PET-OMat-S (machine-learned potential) gives YZr5N6 in C2/m a shear modulus (Hill average) of 136.9 GPa, a Young's modulus (Hill average) of 340.6 GPa, a Poisson's ratio (Hill average) of 0.244, a longitudinal speed of sound in a polycrystal of 7.612 km/s, a transverse speed of sound in a polycrystal of 4.429 km/s and an elastic Debye temperature of 630.8 K.
PET-OMat-S (machine-learned potential) gives CrMo2CN2 in P-6m2 a shear modulus (Hill average) of 175.2 GPa, a Young's modulus (Hill average) of 432.9 GPa, an elastic constant C11 of 521.4 GPa, an elastic constant C12 of 143.2 GPa, an elastic constant C13 of 100.1 GPa and an elastic constant C33 of 747.6 GPa.